* amorphous WO3, OH coverage 4.1 nm⁻² (native WOx model), reaction O-H* + HfCl4 → O-HfCl3* + HCl at a full inhibitor layer of butylphosphonic acid (bound by BuPO3H2 + OH* → PC4H10O3* + H2O; 1.4 per nm²), 1.46 nm² supercell, gas pressure 10 Pa: transition-state theory on optB88-vdW//r²SCAN+rVV10 (remark: not checked against measurements; one patch of a glass that a learned potential made; with estimated vibrations) log10 of the net rate per site in s⁻¹ at 150 °C, ignoring competing reactions 3.8, log10 of the net rate per site in s⁻¹ at 250 °C, ignoring competing reactions 3.6, log10 of the net rate per site in s⁻¹ at 350 °C, ignoring competing reactions 3.1
* amorphous TiO2 at an OH density of 4.1 nm⁻², with the O-Ru(C5H5)(CO)2* product of RuCpEt(CO)2 + O-H* → O-Ru(C5H5)(CO)2* + C2H6, reaction Ru(C5H5)(CO)2* + H2 → RuH(C5H5)(CO)2* + H* (with that H on an atom that held the fragment), 1.46 nm² supercell, gas pressure 10 Pa: transition-state theory on HSE06-D3(BJ)//r²SCAN+rVV10 (remark: not checked against measurements; a by-product's leaving isn't counted; a product has no bond to the surface, and might desorb; one patch of a glass that a learned potential made; other bonds change too; the product can fall back, so it assumes a further step that takes 1 s) log10 of the net rate per site in s⁻¹ at 150 °C, ignoring competing reactions -11.5, log10 of the net rate per site in s⁻¹ at 250 °C, ignoring competing reactions -8.6, log10 of the net rate per site in s⁻¹ at 350 °C, ignoring competing reactions -6.7, log10 of the net rate per site in s⁻¹ at 450 °C, ignoring competing reactions -5.8
* clean Cu(100) surface, reaction Hf(NMe2)4 → Hf(NMe2)3* + NMe2* (Hf(NMe2)4 = tetrakis(dimethylamido)hafnium) at a full inhibitor layer of aniline (bound by aniline → C6H6N* + ½ H2; 3.9 per nm²), less one molecule per cell,, 1.01 nm² supercell, gas pressure 10 Pa: transition-state theory on r²SCAN+rVV10 (remark: not checked against measurements; the product can fall back, so it assumes a further step that takes 1 s; with estimated vibrations) log10 of the net rate per site in s⁻¹ at 150 °C, ignoring competing reactions -20.7, log10 of the net rate per site in s⁻¹ at 250 °C, ignoring competing reactions -20.3, log10 of the net rate per site in s⁻¹ at 350 °C, ignoring competing reactions -20.0
* Ge(100)-(2×1):H with one H per dimer atom, reaction Ge-H* + MoOCl4 → Ge-Cl* + MoHOCl3, 1.28 nm² supercell, gas pressure 10 Pa: transition-state theory on rev-vdW-DF2//r²SCAN+rVV10 (remark: this method missed its lab check on sticking probabilities; an electron probably moves on adsorption) log10 of the net rate per site in s⁻¹ at 150 °C, ignoring competing reactions 0.6, log10 of the net rate per site in s⁻¹ at 250 °C, ignoring competing reactions 0.4, log10 of the net rate per site in s⁻¹ at 350 °C, ignoring competing reactions 0.4, log10 of the net rate per site in s⁻¹ at 450 °C, ignoring competing reactions 0.3
* a-HfO2 (6.7 OH/nm²), reaction O-H* + HfCpCl3 → O-Hf(C5H5)Cl2* + HCl (HfCpCl3 = trichloro(cyclopentadienyl)hafnium) at a full inhibitor layer of acetic acid (bound by AcOH + OH* → C2H3O2* + H2O; 6.7 per nm²), less one molecule per cell,, 1.19 nm² supercell, gas pressure 10 Pa: transition-state theory on ωB97M-V//r²SCAN+rVV10 (remark: not checked against measurements; a surface atom is drawn up, over an unknown barrier; from a constrained structure, not a true saddle; one patch of a glass that a learned potential made; with estimated vibrations) log10 of the net rate per site in s⁻¹ at 150 °C, ignoring competing reactions -15.9, log10 of the net rate per site in s⁻¹ at 250 °C, ignoring competing reactions -12.3, log10 of the net rate per site in s⁻¹ at 350 °C, ignoring competing reactions -10.8
* clean TiN (100) facet, reaction Si2Cl6 → Si(SiCl3)Cl2* + Cl* at a full inhibitor layer of aniline (bound by aniline → C6H6N* + ½ H2; 4.5 per nm²), 1.78 nm² supercell, gas pressure 10 Pa: transition-state theory on r²SCAN+rVV10 (remark: not checked against measurements; from a constrained structure, not a true saddle; its electronic state is in doubt; the product can fall back, so it assumes a further step that takes 1 s; the top may be a constrained point on the way into the layer; with estimated vibrations) log10 of the net rate per site in s⁻¹ at 250 °C, ignoring competing reactions -23.6, log10 of the net rate per site in s⁻¹ at 400 °C, ignoring competing reactions -21.4, log10 of the net rate per site in s⁻¹ at 550 °C, ignoring competing reactions -20.0
* Cl/NH-terminated β-Si3N4(0001) (6.0 Cl nm⁻², 6.0 NH nm⁻²), reaction N-H* + RuCp2 → N-Ru(C5H5)* + CpH (RuCp2 = bis(cyclopentadienyl)ruthenium), 1.50 nm² supercell, gas pressure 10 Pa: transition-state theory on HSE06-D3(BJ)//r²SCAN+rVV10 (remark: r2SCAN+rVV10 missed its lab check on sticking probabilities; a higher saddle may lie on the way) log10 of the net rate per site in s⁻¹ at 150 °C, ignoring competing reactions -52.6, log10 of the net rate per site in s⁻¹ at 250 °C, ignoring competing reactions -42.5, log10 of the net rate per site in s⁻¹ at 350 °C, ignoring competing reactions -35.6, log10 of the net rate per site in s⁻¹ at 450 °C, ignoring competing reactions -30.5
* clean W(110) surface, reaction HfCp(NMe2)3 → Hf(C5H5)(NMe2)2* + NMe2* (HfCp(NMe2)3 = (cyclopentadienyl)tris(dimethylamido)hafnium) at a full inhibitor layer of butyltrihydroxysilane (bound by Si(nBu)(OH)3 → SiC4H11O3* + ½ H2; 5.4 per nm²), 1.48 nm² supercell, gas pressure 10 Pa: transition-state theory on optB88-vdW//r²SCAN+rVV10 (remark: not checked against measurements; a surface atom is drawn up, over an unknown barrier; from a constrained structure, not a true saddle; the final products' energy is unknown; with estimated vibrations) log10 of the net rate per site in s⁻¹ at 150 °C, ignoring competing reactions -122.2, log10 of the net rate per site in s⁻¹ at 250 °C, ignoring competing reactions -100.2, log10 of the net rate per site in s⁻¹ at 350 °C, ignoring competing reactions -85.3
* Cu2O(100) model of the Cu native oxide, with 5.6 bridging OH sites per nm², reaction O-[C4H12NSi]* + HfCl4 → O-HfCl3* + [C4H12NSi]Cl at a full inhibitor layer of bis(dimethylamino)dimethylsilane (bound by SiMe2(NMe2)2 + H* → SiC4H12N* + C2H7N; 1.4 per nm²), less one molecule per cell,, 1.43 nm² supercell, gas pressure 10 Pa: transition-state theory on r²SCAN+rVV10 (remark: not checked against measurements; with estimated vibrations) log10 of the net rate per site in s⁻¹ at 150 °C, ignoring competing reactions -10.7, log10 of the net rate per site in s⁻¹ at 250 °C, ignoring competing reactions -6.2, log10 of the net rate per site in s⁻¹ at 350 °C, ignoring competing reactions -3.1
* Ru(chd)(CO)2*-decorated amorphous Ta2O5 (4.7 OH per nm²), made by Ru(chd)(CO)3 → Ru(chd)(CO)2* + CO, reaction Ru(chd)(CO)2* + H2 → RuH(CO)2(chd·H)* (and then RuC8H10O2 leaves to the gas), 1.27 nm² supercell, gas pressure 10 Pa: transition-state theory on HSE06-D3(BJ)//r²SCAN+rVV10 (remark: not checked against measurements; a higher saddle may lie on the way; a lower path may exist; an upper limit; one patch of a glass that a learned potential made; the precursor's own reaction is doubtful; the saddle may be that of another motion; the slab has a lower form) log10 of the net rate per site in s⁻¹ at 150 °C, ignoring competing reactions -5.5, log10 of the net rate per site in s⁻¹ at 250 °C, ignoring competing reactions -3.7, log10 of the net rate per site in s⁻¹ at 350 °C, ignoring competing reactions -2.5, log10 of the net rate per site in s⁻¹ at 450 °C, ignoring competing reactions -1.6
* AlN(0001), with NH2 on three in four of the top Al atoms and NH3 on the rest, carrying the product of N-H* + Ru(EtCp)(NC4H4) → N-Ru(EtCp)* + pyrrole, reaction Ru(EtCp)* + H2 → RuH* + EtCpH, 1.00 nm² supercell, gas pressure 10 Pa: transition-state theory on optB88-vdW//r²SCAN+rVV10 (remark: not checked against measurements; a higher saddle may lie on the way; the polar slab has an unscreened field; the precursor's own reaction is doubtful; the product can fall back, so it assumes a further step that takes 1 s; with estimated vibrations) log10 of the net rate per site in s⁻¹ at 150 °C, ignoring competing reactions -24.2, log10 of the net rate per site in s⁻¹ at 250 °C, ignoring competing reactions -21.8, log10 of the net rate per site in s⁻¹ at 350 °C, ignoring competing reactions -18.0, log10 of the net rate per site in s⁻¹ at 450 °C, ignoring competing reactions -14.5
* bare Mo(110), reaction MoO2Cl2 → MoO2Cl* + Cl* at a full inhibitor layer of (dimethylamino)dimethyl(3,3,3-trifluoropropyl)silane (bound by SiMe2(C2H4CF3)(NMe2) → SiC7H15NF3* + ½ H2; 2.0 per nm²), less one molecule per cell,, 1.54 nm² cell, gas at 10 Pa: transition-state theory on rev-vdW-DF2//r²SCAN+rVV10 (remark: not checked against measurements; the product can fall back, so it assumes a further step that takes 1 s; with estimated vibrations) log10 of the net rate per site in s⁻¹ at 250 °C, ignoring competing reactions -1.8, log10 of the net rate per site in s⁻¹ at 400 °C, ignoring competing reactions -1.4, log10 of the net rate per site in s⁻¹ at 550 °C, ignoring competing reactions -1.2
* a-SiO2 (4.1 OH/nm²), reaction O-[C4H12NSi]* + Mo(NMe2)4 → O-Mo(NMe2)3* + [C4H12NSi]NMe2 (Mo(NMe2)4 = tetrakis(dimethylamido)molybdenum) at a full inhibitor layer of bis(dimethylamino)dimethylsilane (bound by SiMe2(NMe2)2 + H* → SiC4H12N* + C2H7N; 2.1 per nm²), 1.45 nm² supercell, gas pressure 10 Pa: transition-state theory on ωB97M-V//r²SCAN+rVV10 (remark: not checked against measurements; from a constrained structure, not a true saddle; its electronic state is in doubt; one patch of a glass that a learned potential made; the slab has a lower form; with estimated vibrations) log10 of the net rate per site in s⁻¹ at 150 °C, ignoring competing reactions -29.3, log10 of the net rate per site in s⁻¹ at 250 °C, ignoring competing reactions -24.7, log10 of the net rate per site in s⁻¹ at 350 °C, ignoring competing reactions -21.5
* Ru(EtCp)(NC4H4)-exposed amorphous Al2O3 (7.2 OH·nm⁻²) carrying O-Ru(EtCp)* from reaction with O-H*, with pyrrole released, reaction Ru(EtCp)* + H2 → RuH* + EtCpH, 1.11 nm² supercell, gas pressure 10 Pa: transition-state theory on optB88-vdW//r²SCAN+rVV10 (remark: not checked against measurements; from a constrained structure, not a true saddle; one patch of a glass that a learned potential made; the precursor's own reaction is doubtful; the reference surface relaxed to a lower form; the slab has a lower form; with estimated vibrations) log10 of the net rate per site in s⁻¹ at 150 °C, ignoring competing reactions -37.7, log10 of the net rate per site in s⁻¹ at 250 °C, ignoring competing reactions -29.0, log10 of the net rate per site in s⁻¹ at 350 °C, ignoring competing reactions -23.2, log10 of the net rate per site in s⁻¹ at 450 °C, ignoring competing reactions -19.0
* bare Ru(0001), reaction [C8H17S]* + HfCp(NMe2)3 → NMe2* + [C8H17S]Hf(C5H5)(NMe2)2 (HfCp(NMe2)3 = (cyclopentadienyl)tris(dimethylamido)hafnium) at a full inhibitor layer of 1-octanethiol (bound by OctSH → C8H17S* + ½ H2; 5.7 per nm²), 1.57 nm² cell, gas at 10 Pa: transition-state theory on r²SCAN+rVV10 (remark: not checked against measurements; from a constrained structure, not a true saddle; the final products' energy is unknown; with estimated vibrations) log10 of the net rate per site in s⁻¹ at 150 °C, ignoring competing reactions -113.8, log10 of the net rate per site in s⁻¹ at 250 °C, ignoring competing reactions -93.4, log10 of the net rate per site in s⁻¹ at 350 °C, ignoring competing reactions -79.5
* amorphous MoO3 with 4.1 OH per nm² (a model of molybdenum's native oxide), reaction [C4H9S]* + Ru(tmm)(CO)3 → [C4H9S]Ru(tmm)(CO)2* + CO (Ru(tmm)(CO)3 = tricarbonyl(trimethylenemethane)ruthenium) at a full inhibitor layer of butanethiol (bound by BuSH + OH* → C4H9S* + H2O; 4.1 per nm²), less one molecule per cell,, 1.46 nm² cell, gas at 10 Pa: transition-state theory on r²SCAN+rVV10 (remark: not checked against measurements; from a constrained structure, not a true saddle; one patch of a glass that a learned potential made; with estimated vibrations) log10 of the net rate per site in s⁻¹ at 150 °C, ignoring competing reactions -15.3, log10 of the net rate per site in s⁻¹ at 250 °C, ignoring competing reactions -12.5, log10 of the net rate per site in s⁻¹ at 350 °C, ignoring competing reactions -10.6
* Ru(0001) surface covered by disordered RuO2 with 3.8 OH/nm² (Ru native-oxide model), reaction [C5H7O2]* + MoCl5 → Cl* + [C5H7O2]MoCl4* at a full inhibitor layer of acetylacetone (enol) (bound by Hacac + OH* → C5H7O2* + H2O; 2.5 per nm²), 1.57 nm² supercell, gas pressure 10 Pa: transition-state theory on r²SCAN+rVV10 (remark: not checked against measurements; from a constrained structure, not a true saddle; one patch of a glass that a learned potential made; the product can fall back, so it assumes a further step that takes 1 s; the top may be a constrained point on the way into the layer; with estimated vibrations) log10 of the net rate per site in s⁻¹ at 250 °C, ignoring competing reactions -17.9, log10 of the net rate per site in s⁻¹ at 400 °C, ignoring competing reactions -16.6, log10 of the net rate per site in s⁻¹ at 550 °C, ignoring competing reactions -16.2
* clean Rh(111) surface, reaction Ru(EtCp)2 → C14H17Ru* + H* (by C-H scission; Ru(EtCp)2 = bis(ethylcyclopentadienyl)ruthenium) at a full inhibitor layer of aniline (bound by aniline → C6H6N* + ½ H2; 3.0 per nm²), 0.99 nm² supercell, gas pressure 10 Pa: transition-state theory on rev-vdW-DF2//r²SCAN+rVV10 (remark: not checked against measurements; assumes that the H is carried off; crowded by its periodic images; its electronic state is in doubt; r2SCAN+rVV10's magnetism here may be an artefact; with estimated vibrations) log10 of the net rate per site in s⁻¹ at 150 °C, ignoring competing reactions -10.4, log10 of the net rate per site in s⁻¹ at 250 °C, ignoring competing reactions -8.7, log10 of the net rate per site in s⁻¹ at 350 °C, ignoring competing reactions -7.5
* wurtzite CoO(0001) with 5.7 bridging OH per nm² (a model of native cobalt oxide), reaction O-H* + Hf(NMe2)4 → O-Hf(NMe2)3* + HNMe2 (Hf(NMe2)4 = tetrakis(dimethylamido)hafnium) at a full inhibitor layer of ethanol (bound by EtOH + OH* → C2H5O* + H2O; 5.7 per nm²), less one molecule per cell,, 1.40 nm² supercell, gas pressure 10 Pa: transition-state theory on r²SCAN+rVV10 (remark: not checked against measurements; with estimated vibrations) log10 of the net rate per site in s⁻¹ at 150 °C, ignoring competing reactions -16.1, log10 of the net rate per site in s⁻¹ at 250 °C, ignoring competing reactions -14.0, log10 of the net rate per site in s⁻¹ at 350 °C, ignoring competing reactions -12.6
* bare cubic-phase TaN(100) with a distortion, reaction Si(nPr)(OMe)3 → C6H15O3Si* + H* (by C-H scission, with the H going to the surface's N; Si(nPr)(OMe)3 = trimethoxy(propyl)silane), 1.54 nm² supercell, gas pressure 10 Pa: transition-state theory on optB88-vdW//r²SCAN+rVV10 (remark: r2SCAN+rVV10 missed its lab check on sticking probabilities; a structure isn't fully relaxed; its electronic state is in doubt; the ideal slab's distortion is peculiar to this cell; the product can fall back, so it assumes a further step that takes 1 s; with estimated vibrations) log10 of the net rate per site in s⁻¹ at 150 °C, ignoring competing reactions -7.8, log10 of the net rate per site in s⁻¹ at 250 °C, ignoring competing reactions -6.6, log10 of the net rate per site in s⁻¹ at 350 °C, ignoring competing reactions -5.8, log10 of the net rate per site in s⁻¹ at 450 °C, ignoring competing reactions -5.2
* bare Co(0001), reaction Hf(NMe2)4 → Hf(NMe2)3* + NMe2* (Hf(NMe2)4 = tetrakis(dimethylamido)hafnium) at a full inhibitor layer of butanal (bound by butanal → C4H7O* + ½ H2; 6.1 per nm²), 1.47 nm² cell, gas at 10 Pa: transition-state theory on rev-vdW-DF2//r²SCAN+rVV10 (remark: not checked against measurements; a structure isn't fully relaxed; from a constrained structure, not a true saddle; the final products' energy is unknown; with estimated vibrations) log10 of the net rate per site in s⁻¹ at 150 °C, ignoring competing reactions -74.7, log10 of the net rate per site in s⁻¹ at 250 °C, ignoring competing reactions -61.5, log10 of the net rate per site in s⁻¹ at 350 °C, ignoring competing reactions -52.5
* hydroxylated w-ZnO(0001) with 5.6 bridging OH nm⁻², reaction Ru(tmm)(CO)3 → Ru(tmm)(CO)2* + CO (Ru(tmm)(CO)3 = tricarbonyl(trimethylenemethane)ruthenium) at a full inhibitor layer of (dimethylamino)trimethylsilane (bound by SiMe3(NMe2) + H* → SiC3H9* + C2H7N; 2.8 per nm²), less one molecule per cell,, 1.44 nm² supercell, gas pressure 10 Pa: transition-state theory on HSE06-D3(BJ)//r²SCAN+rVV10 (remark: not checked against measurements; from a constrained structure, not a true saddle; the polar slab has an unscreened field; with estimated vibrations) log10 of the net rate per site in s⁻¹ at 150 °C, ignoring competing reactions -13.6, log10 of the net rate per site in s⁻¹ at 250 °C, ignoring competing reactions -11.3, log10 of the net rate per site in s⁻¹ at 350 °C, ignoring competing reactions -9.6